Formula  Case  Method  Remark  Core-level Al 2p3/2 binding-energy shift (relative to Al bonded to 3 H and N in gaseous AlH3(NMe3)) [eV]
hydroxylated α-Al2O3(0001) surface with 15.3 bridging OH groups per nm²  Al atom (bonded to 3 H and N, and to O of the surface) of intact adsorbed AlH3(NMe3), coverage 0.73 per nm²  HSE06 ΔSCF on r2SCAN+rVV10 geometries  not checked against measurements  -1.08